First-principles data

According to r²SCAN, Cu2NiSnS4 (copper nickel tin sulfide) in P1, no. 1 has a net magnetization of 0.0 μ_B/atom. At the r2SCAN+U+rVV10 shifted to the HSE06 gap level, BaV2Cl6 in P-31m shows a n(0) of 1.75, an optical dielectric constant of 3.06, a refractive index at 589 nm of 1.78, a zero-frequency electronic birefringence Δn(0) of 0.006, a birefringence (λ = 589 nm) of 0.007 and an Abbe's number of 41.